First-principles data

We ran r²SCAN on La2MgCoAl (P4/mmm) and found that its Al-site V$_{zz}$ is -6.56 ×10²¹ V/m², its asymmetry parameter η of the Al EFG tensor is 0.00, its magnitude of the Al quadrupole coupling constant is 23.3 MHz and its highest pure quadrupole resonance frequency of aluminum is 6.98 MHz. When monoclinic SbSe$_{6}$Sn$_{3}$ (P2$_{1}$/m) is calculated with r2SCAN+rVV10, the ⟨V$_{Bader}$⟩(Sn) is 21.0 Å3, the ⟨V$_{Bader}$⟩(Sb) is 21.8 Å3 and the ⟨V$_{Bader}$⟩(Se) is 31.0 Å3.